Computed values

| crystal | space group | system | theory | remark | result |
|---|---|---|---|---|---|
| Al3Zn5P4 | Cm | - | PET-MAD-S 1.6 (machine-learned potential) | doubtful: it relaxed to a cell whose proportions differ from the given one's by over 8% | formation enthalpy 0.14 eV per atom |
| CdIn₂MgPt₂ | P4̄m2, No. 115 | -2% biaxial strain in the (001) plane | HSE06 | - | cell volume per atom 21.4 Å³/atom |